First-principles data

Calculations on the reaction Si-CH3 + H2O → Si-OH + CH4 of one molecule with one Si-CH3 bond in amorphous SiCN:H with a hydrogen content of 39 at.% (simulation cell Si36N22C28H54) (prior to cleavage of a single 1.87 Å Si–C bond chosen for a low-lying transition state, molecule next to it, target Si bearing 2 N and 2 C, departing C bearing 3 H and 1 Si at 109°, 110° and 114° to that bond) with r2SCAN+rVV10 (remark: the glass is a bond-switching model) yield a QTAIM charge of the attacked Si center of 2.90 e, a net Bader charge on the departing C of -0.74 e, a net Bader charge on the reacting molecule's O of -1.27 e and a Bader effective charge of the H atom that undergoes transfer of 0.63 e.